{"compound": "mercury selenide", "space_group": "Pnma", "method": "r2SCAN+rVV10 shifted to the HSE06 gap", "computed offset of the absorption onset above the band gap [eV]": 0.01, "direct absorption onset at α = 10 μm⁻¹ [eV]": 2.01, "absorption coefficient at 589 nm from direct transitions [per μm]": 11, "ideal solar conversion efficiency of a 0.5 micron thick PV cell without phonon-assisted absorption [%]": 24.8}
{"compound": "MgAs4", "space_group": "P21/c", "method": "r2SCAN shifted to the HSE06 gap", "computed offset of the absorption onset above the band gap [eV]": 0.57, "direct absorption onset at α = 10 μm⁻¹ [eV]": 1.99, "absorption coefficient at 589 nm from direct transitions [per μm]": 11, "ideal solar conversion efficiency of a 0.5 micron thick PV cell without phonon-assisted absorption [%]": 15.3}